DFT results

Formula  Space group  System  Theory  Remark  Result
amorphous Ga-Zn oxide (Ga:Zn = 2:1)  -  Ga atom (bonded to 4 O; 2.26 Å from the defect) at an O vacancy holding two H (charge 0; as two H on metals; the missing O was bonded to 2 Ga and 1 Zn; nearest metals Ga at 2.0 Å, Zn at 2.0 Å, Ga at 2.3 Å, Ga at 3.2 Å and Ga at 3.2 Å)  HSE06 on r2SCAN geometries  such values missed their lab check; a learned potential made the glass  ⁷¹Ga quadrupolar coupling constant C_Q 32.7 MHz
oxidation of the Si–Ge bond in SiH₂(OH)-GeH₃ (a cluster model of SiGe) by aqueous H₂O₂ in the presence of HCl  -  3 further explicit waters, etchant at 1 mol/L, its parts already together, multistep oxidation  r2SCAN-D4/SMD//B3LYP-D4  this method missed its lab check; the change with temperature is unreliable; ωB97M-V's barriers for Ge and SiGe are far above those from measured etch rates  log10 of the Eyring rate constant per bond (s⁻¹) at 80 °C and 1 M preassociated etchant 4.7
MoO(acac)2(OH) adsorbed on Mo(111)  -  acac: acetylacetonate  RPBE//rev-vdW-DF2  the same calculation in rev-vdW-DF2 missed its lab check; close to its periodic image, so may depend on the cell's size  formation energy w.r.t. Mo(s) + CH₄(g) + H₂O(g) + H₂(g) 8.52 eV
θ-Al₂O₃  -  gallium–fluorine defect pair (Ga_Al–F_O), charge 0, spin 1/2, on the Al site with 4 O at a mean 1.77 Å and the O site with 3 Al at a mean 1.83 Å, about Cs symmetry, nucleus: F with 2 Al at 1.85 Å, part of the defect, 2.21 Å from the atom with the most spin  DFT-HSE06  this charge is never the stable one; in a test radical the isotropic part was over 25% off the all-electron value  isotropic ¹⁹F hyperfine coupling constant 1483 MHz; ¹⁹F axial hyperfine parameter (A∥ − a_iso)/2 110 MHz
amorphous In-Ga oxide (In:Ga = 1:2)  -  H atom (neighbours Ga at 1.72 Å (which has 4 O), Ga at 1.75 Å (4 O); nearest O at 2.48 and 2.54 Å) at an O vacancy holding one H (charge -1; as H on metal; the missing O was bonded to 1 In and 3 Ga; nearest metals Ga at 1.7 Å, Ga at 1.9 Å, Ga at 2.2 Å, In at 2.5 Å and Ga at 3.4 Å)  HSE06 on r2SCAN geometries  such values missed their lab check, which had only other elements; a learned potential made the glass; it may ionize in a larger cell; metals trap two of the electrons, and in HSE06 such forms are almost never as stable as charge +1  C_Q (e²qQ/h) of ²H 0.086 MHz; asymmetry η_Q of the quadrupole coupling tensor 0.04
α-cristobalite SiO2(101) with 4.9 single silanols per nm²  -  gain peak (mostly the O-H stretch of OH bonded to Si) in the infrared difference spectrum (after less before, reacting groups only, field normal to the surface, 20 cm-1 line width) of the step Ru(chd)(CO)3 → Ru(chd)(CO)2* + CO (chd = 1,3-cyclohexadiene), 1.6 nm² cell  r2SCAN+rVV10  not checked against measurements; the product may have lower forms  ΔI_IR gained per cell (equal-height single line) 13 km/mol
amorphous ternary oxide containing indium and gallium in a mole ratio of 1 to 5  -  O atom (bonded to 1 In and 2 Ga; 1.81 Å from the defect) at an O vacancy holding two H (charge +2; as one H on metal and a hydroxyl; the missing O was bonded to 1 In and 2 Ga; nearest metals Ga at 1.8 Å, Ga at 1.9 Å, In at 2.3 Å, Ga at 3.1 Å and Ga at 3.3 Å)  LAK on r2SCAN geometries  such values missed their lab check; a learned potential made the glass  C_Q (e²qQ/h) of ¹⁷O -4.55 MHz
amorphous 3:1:1 indium-gallium-zinc oxide  -  O atom (neighbours In at 2.09 Å (which has 5 O), In at 2.14 Å (5 O), Zn at 2.21 Å (4 O), In at 2.21 Å (5 O); 2.48 Å from the defect) at an O vacancy with one H 2.9 Å away (charge -1; as H on metal; the missing O was bonded to 2 In, 1 Ga and 1 Zn; the metals nearest to the vacant site are Ga at 1.4 Å, In at 2.0 Å, In at 2.2 Å, Zn at 2.4 Å and Ga at 3.2 Å)  HSE06 ΔSCF on r2SCAN geometries  not checked against measurements; a learned potential made the glass; the structure isn't a minimum in HSE06; it may ionize in a larger cell; metals trap two of the electrons, and in HSE06 such forms are almost never as stable as charge +1; without the cell's charged background, about 0.2 eV higher per unit of positive charge  core-electron binding energy shift ΔCEBE of O 1s from the O mean in the defect-free film -0.30 eV
amorphous InGaZnO₄ surface carrying 6.9 × 10¹⁴ OH/cm²  -  band of the torsion of OH bonded to Ga (one mode per cell) at the reacting site before the step O-H* + AlMe3 → O-AlMe2* + CH4, 1.2 nm² cell  r2SCAN+rVV10  such values missed their lab check in r2SCAN+rVV10; one small patch, and a learned potential made the glass  band position (harmonic approximation) 522 cm^-1; harmonic frequency of the deuterated isotopologue (D replacing H) 381 cm^-1
the gas-phase oxidative addition RuH2(PF3)3 + HI → RuH3I(PF3)3  -  -  ωB97X-D3(BJ)  a species has a lower, rearranged form  d(I–H) of the broken bond in the product 3.03 Å; Mayer bond order of the broken I-H bond in the product 0.02; newly formed Ru–I bond distance in the product 2.70 Å; MBO(Ru–I) for the new bond in the product 0.86; newly formed Ru–H bond distance in the product 1.63 Å; MBO(Ru–H) for the new bond in the product 0.68
gas-phase reaction of ScBr₃ with HN(CH₃)₂ to form Sc(N(CH₃)₂)Br₂ by proton transfer and HBr elimination  -  -  collision-limit rate theory on ωB97M-V//ωB97X-D3(BJ)  this method missed its lab check on rates; no saddle was found, and the real rate may be far lower; the pair may be trapped as a complex  log10 P_rxn per collision (upper limit, 100 °C, high-P limit) -11.4; log10 P_rxn per collision (upper limit, 200 °C, high-P limit) -9.2; log10 P_rxn per collision (upper limit, 300 °C, high-P limit) -7.7; log10 P_rxn per collision (upper limit, 400 °C, high-P limit) -6.7
CH₂C(O)O* + O* → CHC(O)O* + OH* step on the (100) surface of Ir  -  -  RPBE//rev-vdW-DF2  not checked against measurements  energy of reaction with all species adsorbed separately -0.41 eV
amorphous In-Zn oxide (In:Zn = 1:5)  -  Zn atom (bonded to 4 O; 3.31 Å from the defect) at an O vacancy with one H 2.3 Å away (charge -1; as H on metal; the missing O was bonded to 1 In and 4 Zn; the metals nearest to the vacant site are Zn at 1.5 Å, Zn at 1.7 Å, Zn at 2.0 Å, Zn at 2.4 Å and In at 2.4 Å)  DFT-r2SCAN  not checked against measurements; a learned potential made the glass; it may ionize in a larger cell; metals trap two of the electrons, and in HSE06 such forms are almost never as stable as charge +1; without the cell's charged background, about 0.2 eV higher per unit of positive charge; with the core hole its sign may differ  initial-state chemical shift of the Zn 1s binding energy from its mean in the defect-free film 0.28 eV; initial-state ΔBE(Zn 1s) vs. the same atom without the defect -0.05 eV
Os₂Al₃  I4/mmm  self-supporting film (orientation (001), thickness 0.71 nm), 5 atomic layers, both faces Al-terminated and cut 1.26 Å above the next Os layer  DFT-r2SCAN  this method missed its lab check on elements' work functions  work function Φ 3.35 eV
zinc-blende GaAs  F-43m  O on As's site next to S on As's site, charge +1, spin 1/2, about Cs symmetry, nucleus: Ga with 2 As at 2.48 Å and 1 S at 2.50 Å, with the most spin  PBEsol on HSE06 geometries  this charge is never the stable one; the isotropic part lacks core polarization  A_iso(⁶⁹Ga) 2034 MHz; ⁶⁹Ga anisotropic hyperfine parameter b (A∥ = a + 2b) 60.9 MHz
a single W adatom on one layer of pseudomorphic Zn on Cu(111)  -  -  transition-state theory on RPBE  not checked against measurements; the adatom is metastable, as it's lower once it enters or rearranges the surface; functionals disagree on its spin; the added element's arrangement is assumed; the prefactor is assumed, and may be tenfold off  k_hop per path along the easiest direction (T = 25 °C) 87 s⁻¹; k_hop per path along the easiest direction (T = 100 °C) 17000 s⁻¹; k_hop per path along the easiest direction (T = 250 °C) 7.1e+06 s⁻¹; k_hop per path along the easiest direction (T = 400 °C) 2.2e+08 s⁻¹
SrZrO₃ perovskite with 2 H_i and 1 V_Sr per 8 f.u.  -  lowest arrangement found, stress-free, space group Pm  r2SCAN+rVV10  not checked against measurements  effective coordination number (ECN) of zirconium 5.9; largest deviation of Zr from its ideal lattice site 0.12 Å; largest deviation of O from its ideal lattice site 0.60 Å; average H bond length 0.968 Å; shortest H bond length 0.968 Å; effective coordination number (ECN) of hydrogen 1
ScAl  Pm-3m  Co migration by the vacancy mechanism, on Sc's site, paired with a vacancy of Sc  DFT-r2SCAN  this method missed its lab check; the whole cell distorts, so it may depend on the cell's size; may not be converged with the cell's size  diffusion activation energy at constant vacancy concentration 1.32 eV
HfZrO₄  Pc  vacancy–tungsten defect pair (V_Hf–W_Hf), polar orthorhombic phase, Hf and Zr in alternate (001) planes, charge -1, spin 1/2, about C1 symmetry, nucleus: Hf with 7 O at 2.02 to 2.29 Å, 3.26 Å from the atom with the most spin  DFT-HSE06  this charge is never the stable one  atomic spin population (Voronoi partitioning) -0.002 electrons; N_d↑ − N_d↓ in the atom's PAW sphere -0.002 electrons
O2 adsorbed on Ru(10-15) precovered with 1.2 chd per nm²  -  1.69 nm² cell, chd: 1,3-cyclohexadiene  rev-vdW-DF2  an adsorbed state may be short-lived; it may split as it lands  adsorbate net charge from Bader charge analysis -0.86 e; work function change upon adsorption, ΔΦ 0.18 eV; maximum harmonic vibrational wavenumber of the adsorbate 566 cm^-1
NbSi₂  P6₂22  iron at an interstitial site  RPBE on r2SCAN geometries  not checked against measurements  heat of solution of Fe from bulk iron 1.47 eV
4H-SiC  P6₃mc  aluminum incorporated on the carbon sublattice, on the hexagonal site of C, net spin 1 μB at charge 0 and 0 μB at charge -1, in a metastable form at charge -1  DD-r2SCAN  the same atoms are lower as another defect; from an extrapolated curve; such barriers missed their lab check, and real ones can be far lower  classical barrier to hole trapping by the defect in charge state -1, from configuration-coordinate curves 2.22 eV
amorphous Si2N2O with 1.7 NH2, 3.4 OH and 3.4 NH per nm²  -  etch step (*NH)2(*O)SiF + HF(g) → (*NH)(*O)SiF2 + *NH2 (HF breaking the Si-N back bond, with a neighbouring group of the surface as the proton's relay), at a site where one Si atom starts bonded to F at 1.59, O at 1.64, N at 1.69, N at 1.71 Å, 1.18 nm² cell  transition-state theory on r2SCAN+rVV10  this method missed its lab check on barriers; its edge-sharing tetrahedra may be unusually reactive; one patch of a glass that a learned potential made; one site of one small amorphous model; the surface is metastable, as it has a lower form  log10(rate/s⁻¹) per free site, from the gas at 1 Torr and 250 °C -1.6; log10(rate/s⁻¹) per free site, from the gas at 1 Torr and 600 °C -0.2; log10(k/s⁻¹) from the adsorbed state at 25 °C -10.0; log10(k/s⁻¹) from the adsorbed state at 250 °C -0.4; log10(k/s⁻¹) from the adsorbed state at 600 °C 4.7
pristine tungsten (110) substrate  -  F atom (bonded to 2 W of the surface; one of 3 alike) of the adsorbed product of the step WF4* → WF3* + F* (earlier: WF6 dissociates at its bond to F, then the fragment gives F to the face), coverage 0.88 per nm²  RPBE ΔSCF on r2SCAN+rVV10 geometries  its lab check passed, but had no case like this; the product may have lower forms  BE(F 1s) relative to the Fermi edge with single-line experimental calibration 684.42 eV
vacuum-separated ZrO₂ (112) slab containing 8 cation planes and constructed from the tetragonal structure (space group P42/nmc)  -  indexed on a 3.6 × 3.6 × 5.2 Å cell, with 1 × (3 O replaced by 2 N) on each face per 37 Å² cell  r2SCAN on r2SCAN+rVV10 geometries  not checked against measurements; the bare film is only metastable; it may have no barrier to the lower form; only metastable  total energy change from the clean film per replacement of 3 O by 2 N, with NH₃ uptake and H₂O release (exothermic if negative) 4.381 eV
amorphous 1:3:6 indium-gallium-zinc oxide  -  Zn atom (bonded to 3 O; to 4 O without the defect; 1.36 Å from the defect) at an O vacancy with one H 4.2 Å away (charge -1; as H on metal; the missing O was bonded to 1 Ga and 3 Zn; the metals nearest to the vacant site are Zn at 1.4 Å, Zn at 1.4 Å, Zn at 1.6 Å, Zn at 3.4 Å and Zn at 3.4 Å)  DFT-r2SCAN  not checked against measurements; a learned potential made the glass; metals trap two of the electrons, and in HSE06 such forms are almost never as stable as charge +1; without the cell's charged background, about 0.2 eV higher per unit of positive charge; with the core hole its sign may differ  initial-state chemical shift of the Zn 1s binding energy from its mean in the defect-free film 0.23 eV; initial-state ΔBE(Zn 1s) vs. the same atom without the defect 0.89 eV
β-Ga₂O₃  C2/m  hydrogen–germanium defect pair (Hᵢ–Ge_Ga), charge 0, on the Ga site with 4 O at 1.84 to 1.87 Å  DFT-r2SCAN  -  average partial charge from Bader analysis of 3 oxygen atoms 1.9 Å away from the defect center -1.30 e; Bader charge of one Ga atom 2.2 Å from the defect center 1.89 e; average partial charge from Bader analysis of 2 oxygen atoms 2.6 Å away from the defect center -1.29 e; average partial charge from Bader analysis of 2 oxygen atoms 2.8 Å away from the defect center -1.29 e; average partial charge from Bader analysis of 2 gallium atoms 2.9 Å away from the defect center 2.00 e; Bader charge of one Ga atom 3.2 Å from the defect center 1.99 e
monoclinic HfO2  P21/c  Lu on Hf's site next to W on Hf's site, charge -1, spin 1, about C1 symmetry, nucleus: Lu with 7 O at 2.15 to 2.35 Å, part of the defect, 3.3 Å from the atom with the most spin  r2SCAN on HSE06 geometries  the isotropic part lacks core polarization  A_iso(¹⁷⁵Lu) 11.3 MHz; anisotropic ¹⁷⁵Lu hyperfine constant b (A∥ = a + 2b) 0.54 MHz
solid Pd(C8H5F3NO)2 (C8H5F3NO has SMILES [O-]C(=Cc1ccccn1)C(F)(F)F)  -  molecular crystal, space group P-1, 2 formula units per primitive cell  rev-vdW-DF2  this method missed its lab check on differences between like compounds  vibrational zero-point energy of the vapour relative to the solid -2.5 kJ mol⁻¹
an extra Ni atom in amorphous MgAl2O4  -  mean over cells' lowest sites  DD-PBE0 on r2SCAN geometries  not checked against measurements; a learned potential made the glass  trap level E_t − E_v (2+/+) 3.82 eV
P-for-Al substitution at the CSL interface of RuAl(110) and WC-type TaN(0001) (Ta-terminated)  -  one solute atom per 1.51 nm², matched at 6:10 surface cells, rotated by 24.7°, TaN strained by 1.6% and -0.5%  DFT-r2SCAN  this method missed its lab check; an idealized interface, with no sites tried inside the TaN; the host has moments that may be an artifact; may not be fully relaxed; the conductor would break within itself first  ΔW_sep per solute atom (Rice-Wang), solute on the TaN fracture surface, negative for embrittlement 1.35 eV; solute effect on work of separation, ΔW_sep per unit area, solute on the TaN cleavage surface 0.14 J/m^2
BN  F4̄3m  struck B lattice atom, bonded to 4 N, 184-atom cell at 0 K, kicked along [-1 0.15 0.55], 46° from pointing at a bonded neighbour, on a line that passes 0.7 Å from the N atom 2.9 Å ahead, one trajectory after a recoil of 97.2 eV  HSE06 on r2SCAN geometries  not checked against measurements  excess energy of the relaxed damaged cell over the undamaged cell 15.41 eV